Calculated properties

Within r2SCAN, Co$_{3}$Mn$_{3}$S$_{8}$ [R$\bar{3}$m, #166] is found to have a n(Co 3d) per atom summed over filled states of 7.6, a barycentre of the filled part of the Co 3d band referenced to the Fermi energy of -2.47 eV, a n(Mn 3d) per atom summed over filled states of 5.3, a barycentre of the filled part of the Mn 3d band referenced to the Fermi energy of -3.64 eV, a n(S 3p) per atom summed over filled states of 4.7 and a barycentre of the filled part of the S 3p band referenced to the Fermi energy of -4.38 eV.
Within r2SCAN, Pt$_{2}$Au [P$\bar{3}$m1, #164] is found to have a n(Pt 5d) per atom summed over filled states of 9.0, a barycentre of the filled part of the Pt 5d band referenced to the Fermi energy of -3.02 eV, a n(Au 5d) per atom summed over filled states of 9.7 and a barycentre of the filled part of the Au 5d band referenced to the Fermi energy of -4.29 eV.